DFT results

## Sr2RhH5 (space group No. 129)
DFT-PBE results
volume: 14.0 Å³/atom

## Li3YCl6 (space group No. 146)
DFT-r2SCAN results
volume: 21.7 Å³/atom

## Na4Si5N8 (space group No. 18)
DFT-r2SCAN results
formation energy: -1.05 eV/atom

## La2Br2Cl (space group No. 12)
r2SCAN+rVV10 results
magnetic moment: 0.00 μB/atom

## RhSbSe (space group No. 198)
DFT-r2SCAN results
bulk modulus: 122 GPa

## Zn2WTe2Cl4 (space group No. 160)
r2SCAN+rVV10 results
magnetic moment: 0.00 μB/atom

## Li5Fe2N4 (space group C2)
DFT-r2SCAN results
largest atomic moment: 3.14 μB
magnetisation: 0.11 T
size of the spin polarisation at Fermi level: 89 %
lead of parallel spins over the best other order: -543 meV per magnetic atom

## K7Ni2O8 (space group No. 1)
DFT-r2SCAN results
density: 2.61 g/cm³
energy above competing phases: 57 meV/atom
cohesive energy: 3.48 eV/atom
states at Fermi level: 0.48 per eV per atom

## Ce2Ir2In (space group No. 127)
DFT-r2SCAN results
magnetic moment: 0.00 μB/atom

## Cs3NiO2(O2)2 (space group No. 2)
r2SCAN+U results
formation energy: -1.11 eV/atom

## ScFe2Ge2 (space group Pbcm)
DFT-PBE results
volume: 14.4 Å³/atom

## LiAgSe (space group No. 215)
DFT-HSE06 results
calculated least direct gap: 1.64 eV